According to r2SCAN+rVV10, Cs4RbBiNbO3 in Cmc2_1 has an E_form of -1.57 eV atom⁻¹.
According to r2SCAN+rVV10, Y2Si2O7 in P-1 has an E_form of -3.55 eV atom⁻¹.
At the HSE06 hybrid DFT level, cesium lanthanum niobium oxide (CsLaNb2O7) in Pmc2_1 shows a calculated bandgap energy of 3.67 eV.
At the r2SCAN, against HSE06's band edges level, a substitutional nitrogen impurity at the oxygen site (N_{O}) in copper scandium aluminum oxide (Cu7ScAl6O14) in R-3 shows an acceptor level above the VBM of 0.79 eV, an ionisation energy of the defect's deepest level with respect to the closer band edge of 0.79 eV, a defect-related photoluminescence (PL) peak energy of 2.34 eV and a classical capture barrier of 3.48 eV.
At the r2SCAN meta-GGA level, manganese gallium carbide (Mn3GaC) in Pm-3m shows a density of 6.50 g cm⁻³, a formation energy ΔE_cp relative to the most competing phases of -5 meV/atom, an atomization energy per atom of 4.19 eV atom⁻¹ and a DOS at E_F of 0.46 per eV per atom.
At the r2SCAN meta-GGA level, Hf3Ge2N2 in P-3m1 shows a G-modulus of 92 GPa and a tensile modulus of 234 GPa.
According to r2SCAN meta-GGA, LaSn in I41/amd has a density of 6.61 g cm⁻³, a formation energy ΔE_cp relative to the most competing phases of 18 meV/atom, an atomization energy per atom of 4.50 eV atom⁻¹ and a DOS at E_F of 0.90 per eV per atom.
According to r2SCAN+rVV10, sodium strontium thorium fluoride (Na6SrTh6F30) in R-3 has a calculated direct gap E_g^dir of 1.73 eV.